Compound & Symmetry & Case & Functional & Electron affinity [eV] \\
\hline
B1 Cs1 F4(010) & Pnma, no. 62 & 8.7 Å slab & r2SCAN+D3(BJ)-ATM+SOC & 0.82 \\
BaAg2SiSe2Te2 & C2 & (100) surface, 7.3 Å film & r2SCAN & 3.45 \\
Pb1 Sr3 Te4(110) & P4/mmm, no. 123 & 9.8 Å slab & vdW-DF2 & 3.50 \\
Pb2 Se1 Sn1 Te2(11-20) & P3m1, no. 156 & 11.1 Å slab & r2SCAN & 3.88 \\